Computed values

Crystal, Space group, Case, Theory, Remark, Result, measured
Ca₂PtO₄, Cmmm, -, hybrid DFT (HSE06), -, computed largest eigenvalue gap in the neighborhood of the Fermi level 3.142 eV; computed gap between the highest occupied and lowest unoccupied levels 3.142 eV, -
(110) BaCa₂Mg surface, P4mm, 5.8 Å thick layer, r2SCAN+SOC, doubtful, density of electronic states g(E) within roughly 0.2 eV on either side of the Fermi level 1.121 states/eV per atom, -
(001) Ba₂PdGa₂ surface, C2/m, 10.6 Å thick layer, DFT (PBEsol), -, surface energy per unit area 0.57 J/m^2, -
(010) TlHfS₂Cl surface, P2₁/m, 12.8 Å thick layer, DFT (LDA), -, electron affinity (EA) 4.59 eV, -
Cd₃SSe₂, P3m1, "cadmium-site indium (site 3 of 6), 1 out of 18", PET-OMat-S (machine-learned potential), -, substitutional energy 0.39 eV, -
AgCu₂Al, P4mm, "neutral copper-site vacancy (9-fold site), 32-atom supercell, referenced to the pure elements", DFT (LDA), doubtful: it includes the strain energy of another functional's geometry, formation energy 1.17 eV, -
(001) InAs surface, P4₂/mnm, 10.8 Å thick layer, HSEsol, -, electron affinity (EA) 4.43 eV, "InAs (cubic, F-43m): electron affinity 4.9 eV"
L12 TiPd₃, Pm3̄m, "titanium-site nickel, 1 out of 8", PBEsol+DMFT, -, largest lasting magnetic moment of any d shell in the paramagnetic regime 0.927 μ_B; maximum equal-time d-shell moment 1.597 μ_B, -